4H-SiC in P63mc, Re on Si's site, 4H polytype, hexagonal (h) Si site, charge +1, 2 unpaired electrons, no free-carrier scattering, averaged over directions / r²SCAN + T-matrix and Boltzmann transport (remark: this method missed its lab check on dopants that give free carriers; the defect's scattering is probably a little low; leaves out scattering by the defect's spin or reorientation) / threshold defect concentration (lowering the lattice thermal conductivity at 300 K by 10%): 9.1e+17 cm⁻³ / threshold defect concentration (lowering the lattice thermal conductivity at 300 K by 50%): 3.1e+19 cm⁻³
Fe_4 on α-cristobalite SiO2(101) with 4.9 F/nm², lowest-energy isomer identified, without surface reaction / PBEsol (remark: the same calculation in r2SCAN+rVV10 missed its lab check; rests on an intact structure that is metastable against reacting with the surface) / binding energy per atom against isolated adatoms (positive if bound): 2.71 eV / energy to detach one atom as an isolated adatom: 3.91 eV / energy per atom relative to the bulk metal: 2.85 eV / binding energy per atom against free atoms (positive if bound): 2.80 eV / energy to split into adsorbed clusters of 2 and 2 atoms: 3.90 eV
aqueous reaction with reactants SiHF2(SiH3) and NH2OH and products SiF2(ONH2)(SiH3) and H2, 1 M in pure H2O, no dissociation, no explicit solvent waters / r²SCAN-D4/SMD//B3LYP-D4 (remark: checked against only a few measurements) / Gibbs energy of reaction at 25 °C: -85.6 kJ/mol
AlN(10-10), with one OH on each top Al and one H on each top N, band of the bend of NH bonded to three Al (the higher in wavenumber of 2 such; one mode per cell) at the reacting site before the step O-H* + HfCl4 → O-HfCl3* + HCl, 0.9 nm² cell / rev-vdW-DF2 / harmonic wavenumber: 975 cm-1
the reaction Al(CH3)2Cl2* + RuCl(CO)3* → Ru(CH3)Cl(CO)3* + Al(CH3)Cl2* on Al/Ru-terminated RuAl(110) / rev-vdW-DF2 (remark: the barrier may be far too high, as the path may not begin at the reactant's lowest pose; the path may not begin at the reactant's pose) / Al-C distance in the transition state (breaking bond): 2.22 Å / C-Ru distance in the transition state (forming bond): 2.48 Å / magnitude of the transition state's imaginary frequency (rigid slab): 292 cm-1 / net Bader charge on the adsorbate in the transition state: -2.44 e / zero-point correction to the forward barrier: 0.05 eV
gaseous Co(CO)2(NO)(py), name: dicarbonyl(nitrosyl)(pyridine)cobalt / B2GP-PLYP-D3(BJ)//ωB97X-D3(BJ) (remark: not checked against measurements; an electronic state is unsure) / vertical ionization energy: 7.66 eV
oxygen monovacancy in the near-interface region of nitrogen-incorporated SiO2 on the 4H-SiC polar faces, 0.6 Å into the amorphous SiO2 from interface 2, the C face, (000-1), of 4H-SiC against nitrided SiO2, total charge 0, reaction: Si-C + H2O → Si-OH + H-C / HSE06 (remark: one path at one site in one model; an end point may not be fully relaxed; may include a change elsewhere in the stack; not checked against measurements) / energy of the transition state relative to the neutral site alone and H2O in the gas: 1.35 eV / energy of the final state relative to the neutral site alone and H2O in the gas: -0.67 eV
OH⁻ attack on a Si(GeH3)(OH)2-GeH3 cluster representing SiGe with Si–Ge bond rupture in aqueous medium, associative attack at 1 molar etchant, with 6 more water molecules included explicitly / ωB97M-V/SMD//B3LYP-D4 (remark: this method missed its lab check; ωB97M-V's barriers for Ge and SiGe are far above those from measured etch rates) / Gibbs energy barrier at 25 °C (largest rise from the reactants or any minimum reached first): 57.6 kJ/mol / log10 of the Eyring rate per bond in s⁻¹ (25 °C, 1 mol/L of etchant): 2.7 / log10 of the second-order Eyring rate constant per bond in L mol⁻¹ s⁻¹ (25 °C, dilute limit): 7.0
reaction Co(iPr-amd)2(g) + 2 SiH4(g) → CoSi2(s) + 6 C2H4(g) + 4 HCN(g) + 7 H2(g), iPr-amd: N,N'-diisopropylacetamidinate / ωB97M(2) with measured sublimation enthalpies and rev-vdW-DF2's formation energy of the solid (remark: the same calculation in ωB97M-V missed its lab check) / reaction enthalpy at 298 K: 8.76 eV
clean wurtzite ZnO(10-10), ordered monolayer of the phosphonic acid C6H2F5O3P (R-PO(OH)2 → RPO3H* + H*, R = pentafluorophenyl, H* on a surface anion), 2.98 × 10¹⁴ molecules/cm², 1 per cell / rev-vdW-DF2 (remark: this kind of calculation missed its lab check) / monolayer thickness (from the uncoated surface's top atom to the molecules', not counting H): 8.0 Å
CH3 on Rh(211) with 1.7 hfac nm⁻² preadsorbed, 1.78 nm² cell, hfac: hexafluoroacetylacetonate / RPBE//rev-vdW-DF2 (remark: the same calculation in rev-vdW-DF2 missed its lab check on clean surfaces; the layer has a lower arrangement that the search missed; the search may have missed a lower arrangement of the layer) / adsorption energy (negative if bound): -1.92 eV
polar orthorhombic (Pca21) Hf0.5Zr0.5O2 with Mg on 6.25% of the cation sites and compensating vacancies on 3.12% of the O sites, (001) film at +2% biaxial strain, one quasi-random Hf15Zr15Mg2O62 cell, uniform polarization reversal through the tetragonal structure / LDA (remark: the same calculation in r2SCAN+rVV10 missed its lab check; the tetragonal structure is distorted; real films switch at far lower fields) / intrinsic coercive field from the path's steepest slope (forward): 15.0 MV/cm / intrinsic coercive field from the path's steepest slope (backward): 12.4 MV/cm
Ru in Fm-3m, in compression along [111], other stresses relaxed / r2SCAN (remark: past the first instability in r2SCAN) / transverse strain (along [1-10], at 6% compressive strain): 1.4 % / transverse strain (along [1-10], at 8% compressive strain): 2.1 % / transverse strain (along [1-10], at 10% compressive strain): 3.0 % / transverse strain (along [1-10], at 12% compressive strain): 4.0 % / transverse strain (along [1-10], at 14% compressive strain): 5.5 % / transverse strain (along [1-10], at 15% compressive strain): 6.5 %
the reaction CH3CH2OH* → CH3CH2O* + H* on Mo(110) precovered with 1.7 C6H6 per nm², 1.75 nm² cell / r²SCAN+rVV10//rev-vdW-DF2 (remark: the same calculation in rev-vdW-DF2 missed its lab check on clean surfaces' barriers; the clean surface's cell may differ in width) / energy of the transition state less that on the clean surface, both relative to the gas: 0.07 eV
gas-phase oxidative addition Rh(C2H4)2(acac) + H2S → RhH(C2H4)2(acac)(SH), acac: acetylacetonate / transition-state theory with Eckart tunneling on r²SCAN-D4//ωB97X-D3(BJ) (remark: the same calculation in ωB97M-V missed its lab check on rates; may be far slower at low pressure) / log10 of the rate constant in cm³ molecule⁻¹ s⁻¹ (100 °C, high-pressure limit): -19.0 / log10 of the rate constant in cm³ molecule⁻¹ s⁻¹ (200 °C, high-pressure limit): -17.7 / log10 of the rate constant in cm³ molecule⁻¹ s⁻¹ (300 °C, high-pressure limit): -16.8 / log10 of the rate constant in cm³ molecule⁻¹ s⁻¹ (400 °C, high-pressure limit): -16.2
Si–N bond scission by aqueous HF/H3PO4 in the SiN_x model cluster Si(OH)3-NHSi(OH)3, microsolvated by 3 additional H2O, c(preassociated etchant) = 1 mol/L, associative path / r²SCAN-D4/SMD//B3LYP-D4 (remark: this method missed its lab check; the change with temperature is unreliable; rough, as its top isn't a saddle; ωB97M-V's Si-N barriers are far below those from measured etch rates) / log10 of the Eyring rate per bond in s⁻¹ (80 °C, 1 mol/L of preassociated etchant): 9.0 / log10 of the Eyring rate per bond in s⁻¹ (160 °C, 1 mol/L of preassociated etchant): 7.5